Computed values

atomic H adsorbed on α-cristobalite SiO2(101) with 4.9 Si-CH3 per nm² (coverage 0.61 per nm²) was studied in r²SCAN+rVV10 (remark: at best metastable, as a reacted form is lower in r2SCAN+rVV10), where its closest-contact distance between adsorbate H and surface Si atoms not bonded to each other equals 3.19 angstrom.
C2H6 adsorbed on Si(110), with one H on each top Si atom (coverage 0.80 per nm², intact) was studied in r²SCAN+rVV10, where its closest-contact distance between adsorbate H and surface Si atoms not bonded to each other equals 3.29 angstrom, its largest C-H bond length change upon adsorption equals 0.001 angstrom and its largest change in carbon-carbon bond length on adsorption equals 0.000 angstrom.